Simulation summary

Crystal	Symmetry	Theory	g(E$_{F}$) [per eV per atom]
Au$_{5}$Ba$_{2}$Ge	Imm2	r²SCAN	0.34
La3Pd2Ga2	Pbcm	r²SCAN	0.58
InY$_{2}$Te$_{4}$	Fd$\bar{3}$m	r²SCAN+rVV10	0.36
IrCa$_{3}$N$_{3}$	P6$_{3}$/m	r²SCAN	0.48
AgCuY$_{2}$	P4/mmm	r²SCAN	0.55
SrPdAlSi2	I-4m2	r²SCAN	0.24
AgPdLa$_{3}$	P$\bar{1}$	r²SCAN	0.85
Sn$_{3}$AuLa$_{2}$	Fmmm	r²SCAN	0.39
Cu$_{2}$GeSeS$_{2}$	Imm2	r²SCAN	0.015
NbTiC$_{2}$	R$\bar{3}$m	r²SCAN	0.30
GaIrNi	Cm	r²SCAN	0.49
LaFeRuGe2	I-4m2	r²SCAN	0.50
In$_{2}$WTi$_{5}$	I4/mmm	r²SCAN	0.56
AgNi$_{4}$Hf	F$\bar{4}$3m	r²SCAN	0.62
MgPtNbO6	P42nm	r²SCAN	0.27
CuRhMnMg	I$\bar{4}$m2	r²SCAN	0.26